Computed values

* CuGeP14 in P-1: the study of doping limits (r²SCAN, against HSE06's band edges) p-type doping limit above the valence-band top 0.42 eV